Task: estimate the GGA-PBEsol result for triiron phosphide [I-4, tetragonal] (compare: elements).
Answer: PBEsol band gap 0.00 eV